Simulation summary

FeRuPtAu5 in Pmm2; DFT-PBEsol; bulk modulus: 195 GPa
MgAgAs-type ScAuSn; revTPSS (remark: doubtful: it includes the strain energy of another functional's geometry); ΔE_f: -0.77 eV per atom